First-principles data

crystal; space group; functional; result
SrLaFeTiO6; F-43m, cubic; r2SCAN+U; magnetic moment 0.0 μB/atom
O3-NaCrO2; R-3m, rhombohedral; r2SCAN+U+rVV10; magnetic moment 0.0 μB/atom
rocksalt LaN; -; HSE; theoretical least direct gap 0.79 eV
Li2PdS2; C2/m, monoclinic; r2SCAN+rVV10; magnetic moment 0.0 μB/atom